DFT results

[r²SCAN] Na2Ba3Bi2Zn2Zr2O7 (space group I4/mmm, tetragonal): density ρ = 6.33 g/cm^3, energy above the lowest-energy combination of other phases = 36 meV atom⁻¹, cohesive energy per atom = 4.99 eV atom⁻¹
[r2SCAN0] Li11Mg2Ga5Al6O24 (space group C2/m, monoclinic): calculated E_g^dir = 8.33 eV, density ρ = 4.27 g/cm^3, energy above the lowest-energy combination of other phases = 29 meV atom⁻¹
[r2SCAN+U] TiSnO3 (space group P42/n): volume per atom = 14.7 Å³/atom
[r²SCAN] Ba2YInO5 (space group Ima2, orthorhombic): density ρ = 5.74 g/cm^3, energy above the lowest-energy combination of other phases = 9 meV atom⁻¹, cohesive energy per atom = 5.62 eV atom⁻¹
[r²SCAN] sodium orthotantalate (space group Pmn21, orthorhombic): volume per atom = 15.6 Å³/atom
[r2SCAN+rVV10] BaZrBi (space group I4/mmm, tetragonal): largest atom-resolved magnetic moment = 0.47 μ_B, volume magnetization μ_0M = 0.00 T, abs(P(E_F)) = 0.00 %, FM stabilisation energy against the most favourable competing order = -10 meV per magnetic atom
[r²SCAN] strontium monogermanide (space group Pnma, orthorhombic): B_0 = 43 GPa
[r²SCAN] ZrPd6Zn (space group P4/mmm): E_form = -0.62 eV atom⁻¹